Computed values

crystal & case & functional & remark & result \\
\hline
Mn solute at the bcc Mo Σ3 (110) twist boundary & substituting for Mo, 4.75 solute atoms per nm² & DFT (r2SCAN) & - & minimum Mn-Mo internuclear distance 2.66 Å; shortest Mn–Mn interatomic distance 2.73 Å; Bader-analysis charge state of the manganese solute (negative = electrons gained) 0.22 e; increase in normal expansion over the pure, solute-free grain boundary -0.06 Å; moment on the Mn solute atom 3.42 μ_B \\
bare monoclinic ZrO2(-111) & Mg atom (bonded to 3 C, and to 3 O of the surface) of intact adsorbed MgCp2, coverage 0.75 per nm² & PBEsol ΔSCF on r2SCAN+rVV10 geometries & its lab check passed, but had no case like this; partly dissociated, with a bond stretched by over 18%; its calibration, in a metal, may not carry over & BE(Mg 2p3/2) relative to E_vac of the surface prior to adsorption (single-line experimental calibration) 55.03 eV \\